First-principles data

amorphous In-Zn oxide (In:Zn = 1:3), Zn atom (bonded to 4 O at 1.91 to 2.02 Å), defect-free, quenched sample 7 by LAK on r2SCAN geometries (remark: such values missed their lab check; a learned potential made the glass) -> ⁶⁷Zn quadrupole coupling constant (C_Q) -14.6 MHz
amorphous GaZnO_x (Ga/Zn = 1/1), Zn atom (bonded to 5 O at 1.96 to 2.34 Å), undefected host, quenched structure no. 4 by LAK on r2SCAN geometries (remark: such values missed their lab check; a learned potential made the glass) -> ⁶⁷Zn quadrupole coupling constant (C_Q) 15.1 MHz
amorphous Ga-Zn oxide (Ga:Zn = 1:2), Zn atom (bonded to 4 O; 2.49 Å from the defect) at interstitial H (charge +1; as a hydroxyl; nearest metals Zn at 2.5 Å, Zn at 2.5 Å, Zn at 2.5 Å, Zn at 2.8 Å and Zn at 2.8 Å) by HSE06 on r2SCAN geometries (remark: such values missed their lab check; a learned potential made the glass) -> ⁶⁷Zn quadrupole coupling constant (C_Q) 18.5 MHz
amorphous GaZnO_x (Ga/Zn = 1/5), Zn atom (bonded to 4 O at 1.93 to 2.00 Å), undefected host, quenched structure no. 7 by r2SCAN with semicore states (remark: such values missed their lab check; a learned potential made the glass) -> ⁶⁷Zn quadrupole coupling constant (C_Q) 22.0 MHz
amorphous InZnO_x (In/Zn = 1/5), Zn atom (bonded to 4 O at 1.91 to 2.02 Å), undefected host, quenched structure no. 4 by LAK on r2SCAN geometries (remark: such values missed their lab check; a learned potential made the glass) -> ⁶⁷Zn quadrupole coupling constant (C_Q) -20.7 MHz
amorphous InZnO_x (In/Zn = 2/1), Zn atom (bonded to 4 O; to 5 O without the defect; 2.64 Å from the defect) at interstitial H (charge -1; as H on metal; nearest metals In at 1.8 Å, In at 1.9 Å, Zn at 2.6 Å, In at 3.2 Å and Zn at 3.5 Å) by LAK on r2SCAN geometries (remark: such values missed their lab check; a learned potential made the glass; usually not the lowest form at this charge) -> ⁶⁷Zn quadrupole coupling constant (C_Q) 22.4 MHz